SiO<sub>2</sub>-on-GaN heterostructure with (1-100) substrate orientation, Ga atom (bonded to 3 N at 1.97 to 2.07 Å and 1 Ga at 2.65 Å; 1.9 Å from the defect's centre; 4.5 Å into the GaN from the interface) (the higher in binding energy of 2 such) at an N vacancy (charge -1; 3.4 Å into the GaN from the interface) in a stack | PBEsol ΔSCF on HSE06 geometries (remark: atoms' shifts narrowly missed their lab check; one small model of the interface) | Ga 2p core-level shift relative to the same atom in the defect-free structure -0.89 eV | Ga 2p core-level shift in the initial-state approximation, with respect to the same atom in the absence of the defect -0.43 eV | final-state term of ΔE<sub>B</sub>(Ga 2p) relative to the same atom in the defect-free model -0.46 eV
initially bare Nb(110), after adsorbing 3.3 H per nm², reaction 1/2 H2(g) → H(surface), 0.92 nm² cell | r²SCAN+rVV10 (remark: this method missed its lab check) | cumulative average reaction energy up to this coverage, starting from zero -1.10 eV | mean ΔE<sub>rxn</sub> from 1.1 nm⁻² up to this coverage -1.11 eV